## Al₂YGe₂ (#164)
r²SCAN results
resistivity from phonons at 300 K (in the basal plane): 12.73 μΩ cm
resistivity from phonons at 300 K (along c): 119.4 μΩ cm
electron-phonon coupling constant λ: 0.324
electrons' mean free path at 300 K: 9.917 nm